orthorhombic Ba6Bi2Te3O18 (011) (Immm), top layer Ba, then O and 2 O, from the bulk band edges; DFT (r2SCAN); EA: 1.35 eV
AgInTe2 (I-42d), (110) surface, ending in AgInTe2 over AgInTe2, from the bulk band edges; r2SCAN+rVV10; EA: 4.61 eV